DFT results

[vdW-DF-cx] Ta4Ti2NbVB8 (C2/m): DOS within ~0.4 eV of EF = 0.253 states/eV per atom
[revPBE] rhombohedral Hf4TiN5 (R-3m), neutral V_N center (site 2 of 3), cell size N_atoms = 30: DOS within ~0.4 eV of EF = 0.356 states/eV per atom
[DFT-LDA] tetragonal KNi2Se2 (I4/mmm), neutral V_K center, cell size N_atoms = 25: DOS within ~0.4 eV of EF = 1.141 states/eV per atom
[GGA-PBEsol] tetragonal TaNbS2F4 (P4/mmm), neutral Nb_Ta center, cell size N_atoms = 32: DOS within ~0.4 eV of EF = 0.456 states/eV per atom
[LAK] rhombohedral CoNiSi4 (R-3m), Sn_Si center (10-fold site), 1 out of 16: DOS within ~0.4 eV of EF = 0.168 states/eV per atom
[r²SCAN] tetragonal ReMoO6 (P4mm), Nb_Mo center, 1 out of 4: DOS within ~0.4 eV of EF = 0.157 states/eV per atom
[GGA-PBE] monoclinic MoCrB8 (C2/m), neutral V_B center (site 2 of 4), cell size N_atoms = 30: DOS within ~0.4 eV of EF = 0.240 states/eV per atom
[r2SCAN+SOC] tetragonal Pt2ZnAg (P4/mmm), neutral Zn_Pt center, cell size N_atoms = 32: DOS within ~0.4 eV of EF = 0.366 states/eV per atom